In3 Rh1 Sc3 Si2 (P-62m) / r2SCAN meta-GGA (remark: doubtful) / density of states within about 0.2 eV of the Fermi level: 0.302 states/eV per atom
Cu2CdGeSe3Te (Cm), +1% uniaxial strain along [010] / MACE-MPA-0 (machine-learned potential) / energy relative to the unstrained cell: 0.392 meV/atom / uniaxial stress, positive in tension: 0.496 GPa
Hf1 Mo2 P4 Ta1 (Pmm2) / DFT (PBEsol) / density of states within about 0.2 eV of the Fermi level: 0.354 states/eV per atom / shear modulus (Hill average): 127.5 GPa / Young's modulus (Hill average): 316.4 GPa / Poisson's ratio (Hill average): 0.241 / longitudinal speed of sound in a polycrystal: 6.367 km/s / transverse speed of sound in a polycrystal: 3.722 km/s
Al1 Cd1 In1 S4 (I-4) / mBEEF / hole mass (harmonic mean over directions): 0.997 m_e / energy of mixing from CdIn2S4 and CdAl2S4 in the I4/m structure: 6.763 meV/atom
Os1 Si1 Zr1 (P-62m) / HSE06 hybrid DFT / density of states within about 0.2 eV of the Fermi level: 0.384 states/eV per atom
Al1 Ga5 Sb6 (C222) / HSE06 hybrid DFT / electron effective mass: 0.05 electron masses
ordered Zn0.5Cd0.5P2 (Pc) / DFT (PBEsol) / formation energy: -0.17 eV per atom
As1 O1 Ta1 (P21/c) / DFT-LDA (remark: doubtful: it includes the strain energy of another functional's geometry) / formation energy: -1.45 eV per atom